Calculated properties

- Co₃AgAl₄ (P4/mmm, no. 123), at a pressure of 6 GPa: HSE12s (remark: doubtful: the k-mesh, or the interpolation on it, may be too coarse) DOS near EF (about ±0.2 eV) 0.239 states/eV per atom
- MgY₂ (I4/mmm, no. 139): r2SCAN+SOC DOS near EF (about ±0.2 eV) 1.313 states/eV per atom, average electron speed at the Fermi level 2.103 10⁵ m/s
- TaCo3B2 (P6/mmm): HSE06 DOS near EF (about ±0.2 eV) 0.299 states/eV per atom
- CaNi₂Ga (P6₃/mmc, no. 194), in the unit cell of LaNi₂Ga: HSE06 DOS near EF (about ±0.2 eV) 0.519 states/eV per atom
- Ta₂CrMn₃ (R3̄m, no. 166), 120° spin structure: GGA-PBEsol (remark: doubtful) DOS near EF (about ±0.2 eV) 1.740 states/eV per atom
- TaW₃ (Immm, no. 71), biaxial ε∥ = -1.5%, (100) plane: GGA-PBEsol DOS near EF (about ±0.2 eV) 0.371 states/eV per atom, average electron speed at the Fermi level 8.017 10⁵ m/s, strain-induced change in total energy 12.97 meV atom⁻¹, average in-plane stress (tensile positive) -8.683 GPa
- Mo₄CuGeC₂ (P6̄m2, no. 187): GGA-PBEsol DOS near EF (about ±0.2 eV) 0.592 states/eV per atom, GH 90.13 GPa, Young's modulus (Voigt–Reuss–Hill average) 238.4 GPa, c11 353.1 GPa, c12 137.8 GPa, c13 185.1 GPa
- Nb3Se2 (I4/mmm), +3% biaxial strain in the (001) plane, other dimensions held: SOGGA DOS near EF (about ±0.2 eV) 0.503 states/eV per atom
- Zr6In2N (P4/mmm), +1% uniaxial strain along [110], other dimensions held: GGA-PBEsol DOS near EF (about ±0.2 eV) 1.011 states/eV per atom, strain-induced change in total energy 0.993 meV atom⁻¹, uniaxial stress (tension positive) 1.775 GPa
- WPd4 (I4/m): r²SCAN DOS near EF (about ±0.2 eV) 0.691 states/eV per atom
- Al3BN2P2 (P3m1): LDA DOS near EF (about ±0.2 eV) 0.051 states/eV per atom
- MnNi₃Se₂S₂ (Cmm2, no. 35): GGA-PBEsol DOS near EF (about ±0.2 eV) 0.540 states/eV per atom
- TiRu₂Ni (P4/mmm, no. 123), in the unit cell of WRu₂Ni: LDA DOS near EF (about ±0.2 eV) 0.969 states/eV per atom, average electron speed at the Fermi level 3.985 10⁵ m/s, maximum local spin moment 0.000 μ_B
- CsRb3Pb2Sb4 (Amm2): GGA-PBEsol (remark: doubtful) DOS near EF (about ±0.2 eV) 0.732 states/eV per atom
- Ti₂Sn (P6₃/mmc, no. 194), -3% [112̄0] uniaxial strain: r²SCAN DOS near EF (about ±0.2 eV) 0.512 states/eV per atom, strain-induced change in total energy 8.997 meV atom⁻¹, uniaxial stress (tension positive) -5.115 GPa
- Mg₅Cd (Amm2, no. 38), in the unit cell of Mg₅In: BLYP DOS near EF (about ±0.2 eV) 0.399 states/eV per atom